{"compound": "cubic Al", "space_group": "Fm-3m", "system": "Co_Al-O_i pair, cell with 108 lattice sites, defect–defect distance 4.41 Å, 1 bridging host atom, O 4-fold coordinated to Al", "method": "DFT-r2SCAN", "shortest O-Al distance [Å]": 1.87}
{"compound": "interstitial O at the Σ3 (111)[1-10] symmetric tilt grain boundary in CsCl-type NiAl", "system": "GB solute coverage = 3.52 atoms nm⁻²", "method": "DFT-r2SCAN", "shortest O-Al distance [Å]": 1.95, "shortest O-Ni distance [Å]": 2.03, "Bader charge of the O solute [e]": -1.73, "expansion normal to the boundary, relative to the clean one [Å]": 0.05}